First-principles data

GGA-PBEsol run on copper (Cu) [#225], atomic silicon adsorbed on the (111) surface, unreconstructed, with the B step (close-packed, with a triangular microfacet), on the vicinal (332) surface with terraces 11.7 Å wide, one Si per 7.6 Å of step, with Si in the terrace's middle, in an hcp hollow, bonded to 3 Cu of the terrace finished: height above the unrelaxed terrace = 1.66 Å, shortest Si-Cu distance = 2.26 Å